DFT results

When sodium cobalt diphosphate (P4̄2₁m) is calculated with r2SCAN+U+rVV10, the modulus of elasticity in shear is 19 GPa and the Young's modulus (Y) is 52 GPa. When AgCrVO₄ (P4/nmm) is calculated with r2SCAN+U, the magnetization M is 0.00 μ_B/atom. We ran r2SCAN on SrAlSbO4 (Pnma) and found that its crystal density is 4.83 g/cm^3, its energy relative to the most stable decomposition products is 12 meV atom⁻¹ and its cohesive energy per atom is 5.42 eV per atom. We ran r2SCAN on ScRuN (Pmma) and found that its magnetization M is 0.00 μ_B/atom. We ran r2SCAN on MgSc₂ZrO₆ (R3) and found that its compression modulus is 173 GPa. We ran HSEsol on Fr₂KInCl₆ (Fm3̄m) and found that its heat of formation is -1.82 eV per atom. When Pd₂CoSi (Pnma) (double counting: fixed, bands: pbesol, kelvin: 600) is calculated with PBEsol+DMFT at 600 K with a fixed double counting, paramagnetic, the DMFT-calculated electronic gap of the paramagnet is 0.0 eV, the mass enhancement m*/m from DFT+DMFT is 3.10, the Sommerfeld constant per formula unit calculated within DMFT is 30.6 mJ/(mol K²), the maximum persistent local magnetic moment along one axis in the paramagnetic state (DMFT) is 1.05 μ_B and the largest single-axis instantaneous local moment from dynamical mean-field theory is 1.62 μ_B. When Ga₄Al₁₀O₁₇ (R3̄m) is calculated with r2SCAN, the heat of formation is -2.74 eV per atom.